First-principles data

the Mo4Nb (100) surface (I4/m) (3.5 Å film) was studied in HISS, where its average DOS within approximately ±0.2 eV of the Fermi level equals 0.735 states/eV per atom.
the Ba6F2NO3 (010) surface (C2/m) (11.7 Å film) was studied in HSE06, where its average DOS within approximately ±0.2 eV of the Fermi level equals 0.305 states/eV per atom.
the GeRuSi (001) surface (P4/nmm) (10.7 Å film) was studied in BLYP (remark: doubtful), where its average DOS within approximately ±0.2 eV of the Fermi level equals 0.399 states/eV per atom.
Within PBEsol, the (10-10) surface of Mg4Au3As (R-3m) (5.3 Å film) is found to have an average DOS within approximately ±0.2 eV of the Fermi level of 0.273 states/eV per atom.
the TiVW (100) surface (P4/nmm) (6.2 Å film) was studied in PBEsol, where its average DOS within approximately ±0.2 eV of the Fermi level equals 1.268 states/eV per atom.
the AgGa2Sc2 (010) surface (C2/m) (8.5 Å film) was studied in rMS-RPBEl, where its average DOS within approximately ±0.2 eV of the Fermi level equals 0.810 states/eV per atom.
the CGaTi2 MAX phase (11-20) surface (6.1 Å film) was studied in r2SCAN+SOC, where its average DOS within approximately ±0.2 eV of the Fermi level equals 0.685 states/eV per atom.
The (100) surface of MgHfBi (P4/nmm) (10.8 Å film) was studied in HISS+SOC, where its average DOS within approximately ±0.2 eV of the Fermi level equals 0.329 states/eV per atom.
Ti2Nb2CN3 (P4/mmm) was studied in HISS, where its average DOS within approximately ±0.2 eV of the Fermi level equals 0.332 states/eV per atom.
A thin (010)-oriented layer of Ir2MnTe6 (about 8 Å thick (on the ordered crystal's own axes), with Nb for the outermost Ir) was studied in PBEsol, where its average DOS within approximately ±0.2 eV of the Fermi level equals 0.555 states/eV per atom, its DOS spin polarization near E_F equals 35.58 % and its largest on-site spin moment equals 3.950 μB.
Within PBEsol, the PbTe2 (100) surface (I4/mcm) (6.9 Å film) is found to have an average DOS within approximately ±0.2 eV of the Fermi level of 0.315 states/eV per atom.
the AlAu2La2 (101) surface (P4/mbm) (10.8 Å film) was studied in optB88-vdW, where its average DOS within approximately ±0.2 eV of the Fermi level equals 0.741 states/eV per atom.
Within LDA, FeNiB2 (P21/m) is found to have an average DOS within approximately ±0.2 eV of the Fermi level of 0.462 states/eV per atom.
Within PBEsol, a thin (100)-oriented layer of AgAl (about 9 Å thick ({110} on the underlying cubic axes), with In for the outermost Al) (remark: doubtful) is found to have an average DOS within approximately ±0.2 eV of the Fermi level of 0.381 states/eV per atom.
A thin (110)-oriented layer of BiFr3 (about 10 Å thick, with Li for the outermost Fr) was studied in PBEsol (remark: doubtful), where its average DOS within approximately ±0.2 eV of the Fermi level equals 0.658 states/eV per atom.
Within PBEsol, the Hf2N4Sc3 (001) surface (C2/m) (20.2 Å film) is found to have an average DOS within approximately ±0.2 eV of the Fermi level of 0.415 states/eV per atom.